DFT results

When CuCaSrO3 in C2/m, no. 12 (300 K) is calculated with DFT-r2SCAN, the a-axis κ_ph within one 100 nm crystallite is 4.3 W/m·K, the single-grain lattice thermal conductivity κ_l (b axis, 100 nm grain) is 5.8 W/m·K and the single-grain lattice thermal conductivity κ_l (c axis, 100 nm grain) is 3.7 W/m·K.
We ran r²SCAN+U on PtCoSr3O6 in C2/c, no. 15 and found that its nearest-neighbour Pt–O distance is 2.02 Å, its nearest-neighbour Co–O distance is 2.15 Å and its nearest-neighbour Sr–O distance is 2.47 Å.